Calculated properties

compound  symmetry  system  theory  result
(110) cubic TiCu<sub>2</sub>Ga surface  Fm-3m, No. 225  film thickness 8.4 Å  HSE03  density of states within about 0.2 eV of the Fermi level 0.426 states/eV per atom
(100) tetragonal Hf<sub>3</sub>Se surface  I-4, No. 82  film thickness 10.8 Å  r2SCAN  density of states within about 0.2 eV of the Fermi level 0.825 states/eV per atom
(11-20) rhombohedral Ir<sub>3</sub>Co surface  R-3m, No. 166  film thickness 5.4 Å  r2SCAN  density of states within about 0.2 eV of the Fermi level 1.238 states/eV per atom; spin polarisation near the Fermi level 4.15 %; largest spin moment on one atom 2.152 μB
cubic VMo<sub>3</sub>  Fm-3m, No. 225  -  LDA  density of states within about 0.2 eV of the Fermi level 0.543 states/eV per atom; mean Fermi velocity 6.246 10⁵ m/s